Simulation summary

formula & space group & case & method & remark & result \\
\hline
clean α-Al$_{2}$O$_{3}$(0001) & - & surface O atom (bonded to 5 Al; 2.1 Å below the adsorbate-free surface's top heavy atom; one of 3 alike) beside reacted SiMe2Cl2 (split into C2H6ClSi (on O) and Cl (on Al)), surface concentration Γ = 0.73 nm⁻² & PBEsol ΔSCF on r2SCAN+rVV10 geometries & its lab check passed, but had no case like this; other products may be lower & O 1s BE (vs. E$_{vac}$ of the adsorbate-free surface, one-point calibration to experiment) 535.98 eV; O 1s core-level shift with respect to the substrate line 0.52 eV \\
fluorinated monoclinic ZrO$_{2}$($\bar{1}$11) surface at a F coverage of 18.0 nm⁻² & - & reaction ZrCl2* + 2 F* → Zr vacancy + ZrF2Cl2(g) at a top Zr atom (originally bonded to 6 F; already out on the surface, 6.4 Å from its lattice site), rebuilt surface structure, A$_{cell}$ = 1.33 nm² & rev-vdW-DF2//r2SCAN+rVV10 & not checked against measurements; the surface has many rebuilt forms, and lower ones may exist; the surface is metastable, as it has a lower form & energy to desorb the etch product 1.94 eV \\
monoclinic zirconium dioxide & - & substitutional F on the O site next to substitutional Sr on the Zr site, charge 0, spin 1/2, on the O site with 3 Zr at a mean 2.09 Å, about C1 symmetry, nucleus: F with 2 Zr at 2.09 to 2.23 Å and 1 Sr at 2.30 Å, part of the defect, 3.1 Å from the atom with the most spin & PBEsol on HSE06 geometries & this charge is never the stable one; in a test radical the isotropic part was over 25% off the all-electron value & isotropic ¹⁹F hyperfine coupling constant -0.78 MHz; anisotropic ¹⁹F hyperfine constant b (A∥ = a + 2b) 1.71 MHz \\
amorphous InGaZnO$_{4}$ with 6.9 OH/nm² & - & band of the bend of OH bonded to Ga and In (the 2nd highest in wavenumber of 3 such; one mode per cell) at the reacting site before the step O-H* + O-SiH2(NEt2)* → (O)2SiH2* + HNEt2 (earlier: SiH2(NEt2)2 binds at O-H and loses NEt2 as HNEt2), 1.2 nm² surface cell & DFT (PBEsol) & such values missed their lab check in r2SCAN+rVV10; one small patch, and a learned potential made the glass & harmonic frequency 1045 cm^-1 \\
pristine Cu(100) & - & ordered monolayer of the amine C10H6F17N (R-NH2 → RNH2*, R = 1H,1H,2H,2H-perfluorodecyl), molecules packed at 3.16 per nm², 1 to a cell & rev-vdW-DF2 & not checked against measurements & SAM formation energy per molecule vs the unfunctionalized surface and gas-phase precursor (negative if exothermic) -1.43 eV; monolayer formation energy per unit area from the uncoated surface and the gas (negative if favourable) -4.5 eV/nm²; work function Φ of the uncoated substrate 4.81 eV \\
clean rutile SnO$_{2}$(110) slab & - & ordered monolayer of the carboxylic acid C13H23F3O2 (R-COOH → RCOO* + H*, R = 12,12,12-trifluorododecyl, H* on a surface anion), molecules packed at 4.66 per nm², 2 to a cell & optB88-vdW on rev-vdW-DF2 geometries & not checked against measurements; sensitive to the slab's thickness; not every molecule is bonded to the surface; protons moved, so the layer isn't quite the equation's product & SAM formation energy per molecule vs the unfunctionalized surface and gas-phase precursor (negative if exothermic) -3.30 eV \\
HfN & Fm-3m & interstitial He, most stable site, He next to 4 N and 4 Hf & r2SCAN meta-GGA & rough, from a coarse k-mesh & V$_{rel}$ 5.0 Å3 \\
gas-phase oxidative addition Ir(hfac)(CO) + Si$_{2}$H$_{6}$ → Ir(SiH$_{3}$)$_{2}$(hfac)(CO), hfac = 1,1,1,5,5,5-hexafluoropentane-2,4-dionate & - & hfac: hexafluoroacetylacetonate & ωB97X-D3(BJ) & - & first reactant's Hirshfeld charge on iridium 0.16 e; reactive silicon–silicon bond length in the second reactant 2.33 Å; Mayer bond order for the Si-Si bond of the second reactant that undergoes reaction 0.95; partial atomic charge (Hirshfeld) on the reacting silicon of the second reactant 0.2 e \\